Q: What does HSE06 give for chalcopyrite MgGeSb2?
A: The calculated energy gap is 0.94 eV.